DFT results

C$_{34}$H$_{24}$O$_{2}$ (No. 15) was studied in HSE06+D3(BJ), where its computed direct band gap equals 1.739 eV.
Ag3 Mn1 (No. 221) (at the lattice parameters of MnPt$_{3}$) was studied in SCAN+rVV10, where its magnetic moment per atom equals 1.1 Bohr magnetons per atom.
Within PET-OMat-S (machine-learned potential), Fe3Ge (Pm-3m) is found to have a longitudinal acoustic velocity (polycrystalline average) of 5.300 km/s, a polycrystalline transverse sound velocity of 2.783 km/s and a θ$_{D}$ from the mean sound velocity of 404.9 K.
Co2 In2 Ni1 (No. 160) was studied in PET-OMat-S (machine-learned potential), where its polycrystalline shear modulus in the Voigt-Reuss-Hill approximation equals 26.94 GPa, its Hill-averaged Young's modulus equals 74.96 GPa, its second-order elastic constant C$_{11}$ equals 196.4 GPa, its second-order elastic constant C$_{12}$ equals 84.04 GPa, its second-order elastic constant C$_{13}$ equals 79.27 GPa and its second-order elastic constant C$_{33}$ equals 160.1 GPa.
Within r²SCAN, hexagonal ZrO (15 GPa) is found to have a change in cell volume of -6.067 %.
Ag1 P2 S6 V1 (No. 13) was studied in PBEsol+SOC, where its magnetic moment per atom equals 0.2 Bohr magnetons per atom.
Within PBEsol+SOC, Zn2V2Se3S3 (Pm) is found to have a magnetic moment per atom of 0.2 Bohr magnetons per atom.
Within r²SCAN, cubic perovskite BaNbO$_{3}$ (No. 221) (under biaxial strain of -2% in the (110) plane) is found to have a N(E) within ~0.2 eV of E$_{F}$ of 0.244 states/eV per atom, a strain energy per atom of 11.90 meV/atom and an average in-plane stress (σ$_{xx}$ + σ$_{yy}$)/2 (tensile > 0) of -7.014 GPa.